First-principles data

We ran DFT (r2SCAN) on La2STeH2 (space group P-3m1) (uniaxial strain ε = +2% along [1-100]) and found that its hole effective mass m_h* harmonically averaged over directions is 0.754 m0, its E_strained − E_unstrained is 2.997 meV atom⁻¹ and its uniaxial stress σ (positive in tension) is 2.343 GPa.
We ran hybrid DFT (HSE06) on ordered Rb0.5K0.5CO (space group Cmcm) (remark: doubtful) and found that its hole effective mass m_h* harmonically averaged over directions is 2.626 m0.
When ordered CuIn0.5Al0.5O2 (space group P2/m) (at a pressure of 3 GPa) is calculated with mBJ (remark: doubtful), the hole effective mass m_h* harmonically averaged over directions is 1.341 m0.
When ordered Mg0.5Cd0.25Hg0.25Te (space group I-4) ((001) plane strained biaxially by -3%) is calculated with WC, the hole effective mass m_h* harmonically averaged over directions is 0.249 m0.
When ordered In0.5Al0.5P0.5As0.5 (space group P3m1) is calculated with SCAN, the hole effective mass m_h* harmonically averaged over directions is 0.221 m0.
When MnScBr5 (space group C2/c) is calculated with hybrid DFT (HSE06), the hole effective mass m_h* harmonically averaged over directions is 1.283 m0 and the maximum spin magnetic moment on a single atom is 4.575 μB.
We ran r2SCAN+D3(BJ)-ATM on C20H8S2 (space group P21/c) (at a pressure of 1.5 GPa) (remark: doubtful) and found that its hole effective mass m_h* harmonically averaged over directions is 3.228 m0.
When CO2 (carbon dioxide) (space group Pbcn) (at a pressure of 1 GPa) is calculated with vdW-DF2 (remark: doubtful), the hole effective mass m_h* harmonically averaged over directions is 2.740 m0.